Q: What does r²SCAN+U give for a neutral vanadium vacancy in strontium vanadium oxide (SrV4O10) (P-1)?
A: The vacancy-induced change in total magnetic moment is -5 μB.

Q: What does HSE06, as a correction to r²SCAN+rVV10 give for the (100) face of orthorhombic lanthanum scandate (Pnma)?
A: The ionization energy (HSE06) is 6.92 eV and the HSE06 electron affinity is 1.06 eV.

Task: estimate the HSE result for ordered GeTe0.8S0.2 (Imm2).
Answer: theoretical direct band gap 0.68 eV and theoretical band gap in the presence of spin-orbit coupling 0.47 eV

Q: What does r²SCAN give for the Nd-Zn-In compound NdZnIn (P6_3/mmc)?
A: The average volume per atom is 24.4 A^3/atom.

Task: estimate the HSE result for Ge3F8 (P21/c).
Answer: theoretical band gap 5.87 eV

Q: What does r²SCAN give for the La-Rh-In compound La2Rh4In3 (Cmce)?
A: The formation energy from the elements is -0.74 eV/atom.

Q: What does r²SCAN+rVV10 give for the (100) surface of Tm2PbTe (I41/amd)?
A: The surface energy per unit area is 0.76 J m-2.

Task: estimate the r²SCAN result for calcium bismuth telluride (CaBi2Te4) (R-3m).
Answer: density 6.44 g cm⁻³, E_compound − E_competing phases 22 meV atom⁻¹ and atomisation energy per atom 2.96 eV/atom